Simulation summary

DFT-LDA gives the calcium magnesium tungsten oxide CaMgW2O8 (space group #82) a formation enthalpy of -2.79 eV per atom.
PET-OMAD-S (machine-learned potential) predicts that Ir4Cd4AlB (space group C2/m) (on the lattice of Ir4In4AlB) has a softest optical mode frequency at q = 0 (negative if unstable) of 59.69 1/cm.
hybrid DFT (HSE06) predicts that NaLaYAg (space group P4mm) has a theoretical bandgap energy of 0.00 eV.
DFT (r2SCAN) predicts that the strontium europium iridium germanide SrEuIr4Ge4 (space group #65) has an energy relative to the composition-weighted average of EuIr2Ge2 and SrIr2Ge2 in their I4/mmm forms of 3.050 meV/atom, a ν_H of 0.226, a polycrystalline longitudinal sound velocity of 4.339 km/s, a transverse sound velocity v_t of the polycrystalline aggregate of 2.582 km/s and a Debye characteristic temperature from elastic data of 320.8 K.
DFT (r2SCAN) predicts that VWO2 (space group R-3m) has a theoretical bandgap energy of 0.00 eV.
DFT (PBEsol) gives Be2S4SeZn3 (space group #119) (shear strain of +3.6% between the [100] and [001] directions) (remark: without LO-TO splitting) a highest Γ-point phonon frequency of 591 1/cm.
DFT (PBEsol) gives tungsten monohydride (space group #194) (-3% (0001) biaxial strain) an electronic DOS in a window of about ±0.2 eV centered on the Fermi energy of 0.359 states/eV per atom, a Fermi velocity averaged over the Fermi surface of 4.966 10⁵ m/s, an elastic strain energy of 31.35 meV/atom and an average of the two in-plane principal stresses (tension taken as positive) of -19.95 GPa.
hybrid DFT (HSE06) predicts that AlAs6In6P (space group #160) has a theoretical minimum direct energy gap of 0.669 eV.